Simulation summary

At the r2SCAN+SOC level, KSmTe2 (space group R-3m) shows a ni(600 K) of 3.7e+14 cm⁻³ and a ni(900 K) of 4.2e+16 cm⁻³.